DFT-PBEsol predicts that K2PbGeBr6 (space group R3, no. 146) (at 3 GPa) has a V/N of 30 Å³/atom.
MACE-MPA-0+D3(BJ) (machine-learned potential) gives Li3H3I2ClBr3 (space group Cm, no. 8) a V/N of 25 Å³/atom.
rMS-RPBEl predicts that ZrTaFeAl3 (space group R3m, no. 160) has a V/N of 16 Å³/atom.
vdW-DF-cx gives CsIrS2 (space group R-3m, no. 166) a V/N of 22 Å³/atom.
DFT-HSE06 gives RuAgCu2 (space group Pmm2, no. 25) a V/N of 14 Å³/atom.
DFT-PBEsol predicts that Ag2Rh5 (space group I4/mmm) has a V/N of 14 Å³/atom.
HSEsol predicts that PtGe4S2Se3 (space group R3m) has a V/N of 19 Å³/atom.
DFT-r2SCAN predicts that Pb3Sn2SeTe4 (space group I4mm, no. 107) has a V/N of 33 Å³/atom.
DFT-r2SCAN predicts that NbRh2Al3 (space group P4/mmm) (-1% biaxial strain in the (001) plane) has a V/N of 14 Å³/atom.
DFT-PBEsol predicts that GaAlS2Se (space group Cm, no. 8) has a V/N of 22 Å³/atom.
PET-OMat-S (machine-learned potential) gives YPd2As2 (space group P-3m1, no. 164) a V/N of 20 Å³/atom.
DFT-r2SCAN gives PbCdSnS3 (space group P3m1, no. 156) (+0.75% equibiaxial strain in (0001)) a V/N of 24 Å³/atom.